{"formula": "Al₃Nb", "sg": "#139", "case": "Nbᵢ, in an open site, not as a dumbbell, lowest such form found, D022 structure", "xc": "r2SCAN", "Ω_rel (supercell size: 108 sites) [Å3]": 30.6}
{"formula": "the gas-phase protolysis WH2Cp2 + CH3OH → WH(CH3O)Cp2 + H2", "xc": "ωB97X-D3(BJ)", "W-O bond length in the first product (bond formed by the reaction) [Å]": 2.03, "Mayer bond index for the W-O bond formed in the first product": 0.84, "Hirshfeld partial charge on the W atom of the first product [e]": 0.33, "newly formed H–H bond length in the second product [Å]": 0.76, "Mayer BO (new H-H bond, product 2)": 1.00}
{"formula": "3C-SiC (F-43m) at a substitutional In doping level of 7.6×10²⁰/cm³ (1.56% of Si sites)", "case": "periodic array of neutral dopants, at the undoped r2SCAN lattice", "xc": "r2SCAN", "remark": "not checked against measurements", "⟨Δa/a⟩ expected on full cell relaxation [%]": 0.264, "relative change in lattice parameter per unit dopant concentration [Å3]": 3.49, "calculated lattice-strain contribution to the doping-induced band gap change [eV]": 0.005}
{"formula": "H-elimination step cyclo[CH(CH₂CH₃)CH₂CH₂CH₂CH₂]* → cyclo[C(CH₂CH₃)CH₂CH₂CH₂CH₂]* + H* on a NiAl(110) slab with Al/Ni termination", "xc": "harmonic transition-state theory on RPBE//rev-vdW-DF2", "remark": "the barrier may be too low, as DFT didn't follow the whole path", "log10 of the reverse rate coefficient in s⁻¹ per surface site at 300 °C, for unit coverages of the reacting species": 9.9, "common logarithm of the reaction probability per molecule striking the surface from the gas at 300 °C": -20.5}
{"formula": "CaF₂", "sg": "#225", "case": "Sb_Ca", "xc": "r2SCAN", "remark": "this charge state isn't settled", "antimony Bader net charge at a total defect charge of +3 [e]": 3.44, "antimony Bader net charge at a total defect charge of +1 [e]": 2.30, "antimony Bader net charge at a total defect charge of -1 [e]": 0.88, "antimony Bader net charge at a total defect charge of -2 [e]": 0.16, "antimony Bader net charge at a total defect charge of -3 [e]": -0.55, "antimony Bader net charge at a total defect charge of -4 [e]": -1.31}
{"formula": "ScSi", "sg": "#63", "case": "randomly distributed Si vacancies, 6.2 per 100 lattice sites, or 12% of the Si sites", "xc": "LDA on PBEsol geometries", "remark": "run without spin, though such a defect may be magnetic", "g(E_F), electronic density of states per atom at the Fermi level [states/(eV atom)]": 0.67}
{"formula": "gaseous Ga(OH2)⁺", "case": "singlet, cation of: aquagallium", "xc": "ωB97X-D3(BJ)", "ZPVE [eV]": 0.639}
{"formula": "silanol-terminated SiO₂ (α-cristobalite, (101) face) with 4.9 single ≡Si–OH sites per nm²", "case": "C atom (in CH2O; bonded to 2 H and O, and to O of the surface) of reacted HCHO (turned into CH3O2 (with OH from the slab, on Si)), coverage 0.61 per nm²", "xc": "PBEsol ΔSCF on r²SCAN+rVV10 geometries", "remark": "its lab check passed, but had no case like this; other products may be lower", "C 1s BE (vs. E_vac of the adsorbate-free surface, one-point calibration to experiment) [eV]": 293.83}
{"formula": "L10 PtZn", "sg": "P4/mmm", "case": "r2SCAN structure", "xc": "HSE06 + Boltzmann transport with a constant mean free path", "remark": "the same calculation in r2SCAN missed its lab check", "1/(e·abs(mean R_H)) at 295 K [×10²² cm⁻³]": 4.87, "Hall mobility μ_H at 295 K per nanometer of mean free path [cm²/Vs]": 1.19}
{"formula": "O⁻ production by DEA to gas-phase TeO₂F with TeOF as the neutral fragment", "xc": "ωB97M-V//ωB97X-D3(BJ)", "remark": "not checked against measurements", "0 K thermochemical threshold energy [eV]": 0.99}
{"formula": "free-standing (110) film of 10 cation layers cut from zinc blende (F-43m) GaN", "case": "indexed on a 4.5 × 4.5 × 4.5 Å cell, bare", "xc": "r²SCAN+rVV10", "remark": "not checked against measurements", "layer-resolved ECoN averaged over both slab faces, cation layer 1 from the surface": 3.0, "layer-resolved ECoN averaged over both slab faces, cation layer 2 from the surface": 4.0, "layer-resolved ECoN averaged over both slab faces, cation layer 3 from the surface": 4.0, "layer-resolved ECoN averaged over both slab faces, cation layer 4 from the surface": 4.0, "layer-resolved ECoN averaged over both slab faces, cation layer 5 from the surface": 4.0}
{"formula": "hexagonal MgB₂", "xc": "RPBE", "remark": "not checked against measurements", "Sharvin conductance per unit area through the (0001) plane [×10¹⁵ S/m²]": 0.680, "Sharvin conductance per unit area through the (101̄0) plane [×10¹⁵ S/m²]": 0.834, "Sharvin conductance per unit area through the (112̄0) plane [×10¹⁵ S/m²]": 0.834, "Sharvin conductance per unit area through the (101̄1) plane [×10¹⁵ S/m²]": 0.799, "average Sharvin conductance per unit area over all plane orientations [×10¹⁵ S/m²]": 0.803}
{"formula": "formation of OsC₄O₄(g) from 1/3 Os₃(CO)₁₂(s)", "case": "molecular crystal, space group P21/c, 4 formula units per primitive cell", "xc": "r²SCAN-D4//rev-vdW-DF2", "remark": "the same calculation in rev-vdW-DF2 missed its lab check on differences between like compounds", "static energy of sublimation ΔE_sub, phonons and molecular vibrations excluded [kJ/mol]": 196.3, "solid-to-gas enthalpy change at 298 K [kJ/mol]": 190.1}
{"formula": "the reaction PH2* → PH* + H* on Al/Ir-terminated IrAl(110)", "xc": "r²SCAN+rVV10//rev-vdW-DF2", "remark": "not checked against measurements", "reaction energy with each species adsorbed separately [eV]": -0.05}
{"formula": "periclase (MgO)", "case": "Sn_Mg, in its lowest form at each charge", "xc": "DD-r²SCAN", "remark": "not checked against measurements", "relaxation volume for q = +2, E_F at the VBM [Å3]": 7.9, "charge-state +2 relaxation volume, Fermi level pinned to the conduction band edge [Å3]": 28.6, "∂E^f/∂ε_biax, (001) plane, tensile ε > 0, q = +2, E_F = VBM [meV/%]": -125, "linear coefficient of E_f(ε) for uniaxial stress in the [110] direction, ε > 0 in tension, charge state +2, ε_F at the VBM [meV/%]": -58}
{"formula": "CH₃CH₂CH₃ on Ir(111)", "xc": "detailed balance with unit sticking on r²SCAN+rVV10//rev-vdW-DF2", "remark": "the same calculation in rev-vdW-DF2 missed its lab check on binding energies", "log10 of the thermal desorption rate constant k_des in s⁻¹ at 200 °C": 9.7, "log10 of the thermal desorption rate constant k_des in s⁻¹ at 300 °C": 10.6, "log10 of the thermal desorption rate constant k_des in s⁻¹ at 400 °C": 11.2}
{"formula": "amorphous 5:1:6 indium-gallium-zinc oxide", "case": "O atom (bonded to 2 In and 2 Zn; 3.47 Å from the defect) at an O vacancy holding two H (charge +2; as one H on metal and a hydroxyl; the missing O was bonded to 1 In, 1 Ga and 1 Zn; nearest metals Zn at 1.7 Å, Ga at 2.0 Å, In at 2.8 Å, Zn at 3.3 Å and Zn at 3.3 Å)", "xc": "LAK on r²SCAN geometries", "remark": "such values missed their lab check; a learned potential made the glass", "¹⁷O quadrupolar coupling constant C_Q [MHz]": 2.38}
{"formula": "a-MoO₃ with 4.1 OH/nm² (Mo native oxide model)", "case": "reaction O-[C3H9Si]* + Hf(NMe2)4 → O-Hf(NMe2)3* + [C3H9Si]NMe2 (Hf(NMe2)4 = tetrakis(dimethylamido)hafnium) at a full inhibitor layer of (dimethylamino)trimethylsilane (bound by SiMe3(NMe2) + H* → SiC3H9* + C2H7N; 2.7 per nm²), 1.46 nm² cell", "xc": "r²SCAN+rVV10", "remark": "not checked against measurements; a structure isn't fully relaxed; from a constrained structure, not a true saddle; one patch of a glass that a learned potential made", "energy of the transition state with respect to the separated reactants [eV]": 1.38, "activation barrier relative to the adsorbed state [eV]": 2.19}
{"formula": "heavily doped GaAs (F-43m) with 3.7% substitution of Ga by Sn ([Sn] = 8.1×10²⁰ cm⁻³)", "case": "periodic array of neutral dopants, at the undoped r2SCAN lattice, no spin-orbit coupling", "xc": "HSE06 on r²SCAN geometries", "remark": "not checked against measurements", "energy of the lowest split conduction-band-edge level in the doped crystal relative to the undoped edge [eV]": -0.139, "CB-edge spectral weight in the lowest split level [%]": 91, "ΔE_C on doping, 2nd-lowest sublevel of the split edge [eV]": 0.265, "unfolded spectral weight of the second-lowest component of the split conduction band minimum [%]": 8}
{"formula": "gaseous IrHF", "case": "name: fluorohydridoiridium", "xc": "ωB97M-V//ωB97X-D3(BJ)", "remark": "not checked against measurements; a ground state's spin is unsure; not a one-electron transition, so may not be a spectrum's first strong band", "EA_vert [eV]": 1.49}
{"formula": "the gas-phase dissociative ionization e⁻ + PbI4 → PbI3⁺ (rearranged) + I + 2 e⁻", "xc": "r²SCAN-D4//ωB97X-D3(BJ)", "remark": "not checked against measurements", "0 K thermochemical threshold energy [eV]": 9.41}
{"formula": "gas-phase reaction Se(SiMe3)2 + NH3 → Se(SiMe3)(NH2) + SiHMe3", "xc": "transition-state theory on ωB97M-V//PBE0-D3(BJ)", "remark": "not checked against measurements; a lower saddle may have been missed; the barrier from the reactants' complex may be much higher", "log10(k′/s⁻¹), with k′ the pseudo-first-order rate constant at 100 Pa co-reactant and 200 °C": -40.8, "log10(k′/s⁻¹), with k′ the pseudo-first-order rate constant at 100 Pa co-reactant and 300 °C": -33.1, "log10(k′/s⁻¹), with k′ the pseudo-first-order rate constant at 100 Pa co-reactant and 400 °C": -27.7}
{"formula": "the gas-phase reaction Nb(CH3)3Cl2 → Nb(CH3)2Cl2 + CH3", "xc": "a collision-limit estimate on r²SCAN-D4//PBE0-D3(BJ) with Lindemann falloff", "remark": "not checked against measurements", "decadic logarithm of the maximum rate coefficient in s⁻¹ at 300 °C in 100 Pa of N₂": 2.1}
{"formula": "low-density non-crystalline InGaZnO₄ (mass density 5.53 g/cm³)", "case": "O atom (bonded to 3 In and 1 Zn; 2.78 Å from the defect) at interstitial H (charge +1; as a hydroxyl; nearest metals In at 2.6 Å, Zn at 2.7 Å, In at 2.8 Å, Ga at 3.0 Å and In at 3.1 Å)", "xc": "LAK on r²SCAN geometries", "remark": "such values missed their lab check; a learned potential made the glass", "¹⁷O quadrupolar coupling constant C_Q [MHz]": 1.81}
{"formula": "gaseous [Zn(OtBu)2]2", "xc": "PBE0-D3(BJ)", "r_min(Zn–O), centre to ligand [Å]": 1.792, "longest Zn–O coordination distance at the Zn center [Å]": 1.974, "IAO partial charge of the central Zn atom [e]": 1.46, "QTAIM charge on the central Zn [e]": 1.28, "spacing between the two central atoms [Å]": 2.880}
{"formula": "reaction TiCl4(g) + 5/2 SiHCl3(g) + 3/2 H2(g) → TiSi(s) + 3/2 SiCl4(g) + 11/2 HCl(g)", "xc": "CCSD(T) with measured sublimation enthalpies and rev-vdW-DF2's formation energy of the solid", "enthalpy change of the reaction at 298 K [eV]": 3.65}
{"formula": "ordered Hf₀.₅Zr₀.₅O₂", "sg": "#7", "case": "Nᵢ, polar orthorhombic phase, Hf and Zr in alternate (001) planes, charge 0, spin 1/2, about C1 symmetry, nucleus: O with 2 Zr at 2.01 to 2.22 Å and 1 Hf at 2.14 Å, 2.53 Å from the atom with the most spin", "xc": "HSE06", "¹⁷O A-tensor eigenvalue of smallest magnitude [MHz]": -4.93, "oxygen-17 hyperfine interaction tensor eigenvalue with the middle absolute value [MHz]": -5.17, "¹⁷O principal hyperfine coupling constant (largest in magnitude) [MHz]": -19.7, "core-polarization contribution to the ¹⁷O isotropic hyperfine coupling constant [MHz]": 3.73}
{"formula": "clean Ge(100)-p(2×2) surface with asymmetric dimers", "case": "Hf atom (in Cl3Hf; bonded to 3 Cl, and to 2 Ge of the surface) of the adsorbed product of the step HfCl4 → HfCl3* + Cl*, coverage 0.78 per nm²", "xc": "PBEsol ΔSCF on r²SCAN+rVV10 geometries", "remark": "its lab check passed, but had no case like this; its calibration, in a metal, may not carry over; the product may have lower forms; less sure, as electrons probably drifted into a level that the hole pulls down; less sure for a transition metal in a compound", "Hf 4f7/2 BE (vs. E_vac of the adsorbate-free surface, one-point calibration to experiment) [eV]": 21.03}
{"formula": "CHCHCHC adsorbed on Rh(111) precovered with 3.0 I per nm²", "case": "1.01 nm² cell", "xc": "r²SCAN+rVV10//rev-vdW-DF2", "remark": "the same calculation in rev-vdW-DF2 missed its lab check on clean surfaces; the slab's lower magnetic state isn't used", "formation energy relative to CH₄(g) and H₂(g) [eV]": 4.20, "adsorption energy relative to that on the clean surface (positive = destabilized) [eV]": 0.19}
{"formula": "a-Ga₂O₃", "case": "O atom (of a hydroxyl; neighbours Ga at 2.00 Å (which has 6 O), Ga at 2.00 Å (5 O), Ga at 2.32 Å (5 O); H at 1.006 Å; 1.01 Å from the defect) at interstitial H (charge +1; as a hydroxyl; nearest metals Ga at 2.4 Å, Ga at 2.5 Å, Ga at 2.6 Å, Ga at 2.6 Å and Ga at 2.7 Å)", "xc": "r2SCAN", "remark": "not checked against measurements; a learned potential made the glass; without the cell's charged background, about 0.2 eV higher per unit of positive charge; with the core hole its sign may differ", "initial-state O 1s core-level binding energy shift relative to the O average in the defect-free film [eV]": 0.77, "O 1s binding energy shift without final-state effects, relative to the same atom in the absence of the defect [eV]": 0.97}
{"formula": "the gas-phase reaction Ti(NEtMe)4 + H2 → TiH(NEtMe)3 + HNEtMe", "xc": "transition-state theory on PBE0-D3(BJ)", "remark": "not checked against measurements", "log10(k′/s⁻¹), with k′ the pseudo-first-order rate constant at 100 Pa co-reactant and 200 °C": -9.1, "log10(k′/s⁻¹), with k′ the pseudo-first-order rate constant at 100 Pa co-reactant and 300 °C": -7.0, "log10(k′/s⁻¹), with k′ the pseudo-first-order rate constant at 100 Pa co-reactant and 400 °C": -5.5}
{"formula": "Br-loss channel forming Co(CO)₂⁻ in DEA to gaseous CoBr(CO)₂", "xc": "PBE0-D3(BJ)//ωB97X-D3(BJ)", "remark": "not checked against measurements; a ground state's spin is unsure", "0 K thermochemical threshold energy [eV]": 2.52}